Simulation summary

SrGa4 (I4/mmm) / r²SCAN / net magnetization 0.00 μ_B/atom
LiNiPO4 (Cmcm) / r²SCAN+U / net magnetization 0.00 μ_B/atom
Cs2SnTe4Zn (I-42m) / HSE / net magnetization 0.00 μ_B/atom
B2Li2Se5 (C2/c) / r²SCAN+rVV10 / net magnetization 0.00 μ_B/atom
Mg2P2Se6 (C2/m) / r²SCAN+rVV10 / net magnetization 0.00 μ_B/atom
F5O2Sb3 (P2/c) / r²SCAN+rVV10 / net magnetization 0.00 μ_B/atom
Co2Ge2Zn (P-3m1) / r²SCAN / net magnetization 0.00 μ_B/atom
La2SbSn (Cmcm) / r²SCAN / net magnetization 0.00 μ_B/atom
Al15Cu16InS8Se24 (P1) / HSEsol / net magnetization 0.00 μ_B/atom
AuCo11Ga24 (I4/mmm) / r²SCAN (remark: the magnetic order is undecided) / net magnetization 0.01 μ_B/atom
CuTe4V2 (Pm) / r²SCAN / net magnetization 0.52 μ_B/atom
CInZr2 MAX phase / r²SCAN+rVV10 / net magnetization 0.00 μ_B/atom
magnesium telluride (F-43m) / vdW-DF3-opt2 / net magnetization 0.00 μ_B/atom
AgAsO3 (R-3) / r²SCAN+rVV10 / net magnetization 0.00 μ_B/atom
As4MnRu (P21212) / r²SCAN / net magnetization 0.00 μ_B/atom
Ag4Se5Te (P-1) / r²SCAN / net magnetization 0.00 μ_B/atom
CuHoO8W2 (P2/c) / r²SCAN (remark: 4f moments left out) / net magnetization 0.00 μ_B/atom
cubic lead(II) titanate / vdW-DF-cx / net magnetization 0.00 μ_B/atom
Hg2SSe (R3m) / r²SCAN+rVV10 / net magnetization 0.00 μ_B/atom
Ni13Zn3 (Amm2) / r²SCAN / net magnetization 0.45 μ_B/atom
AgCu2Y2 (P4/mbm) / r²SCAN+rVV10 / net magnetization 0.00 μ_B/atom
Sc5AsSe4 (R-3m) / r²SCAN / net magnetization 0.00 μ_B/atom
N4TeZn3 (Pmn21) / r²SCAN / net magnetization 0.00 μ_B/atom
CuMgPd2 (I4/mmm) / r²SCAN / net magnetization 0.00 μ_B/atom
mullite-type Mn2O5Y / r²SCAN+rVV10 / net magnetization 0.00 μ_B/atom
Al2Mg2SSe4 (P-3m1) / r²SCAN+rVV10 / net magnetization 0.00 μ_B/atom
La16Mo7O48Te (Cm) / HSEsol / net magnetization 0.00 μ_B/atom
La10S19 (P42/n) / r²SCAN+rVV10 / net magnetization 0.00 μ_B/atom
Mg2N3P (Cmc21) / r²SCAN / net magnetization 0.00 μ_B/atom
Na2CrO4 (Cmcm) / r²SCAN / net magnetization 0.00 μ_B/atom
SeTa2 (P4/nmm) / r²SCAN / net magnetization 0.00 μ_B/atom
Y4GaN3 (P63/mmc) / r²SCAN+rVV10 / net magnetization 0.00 μ_B/atom